Computed values

HfSi3O8 (P3m1) by GGA-PBEsol => atomic volume 19.8 A^3/atom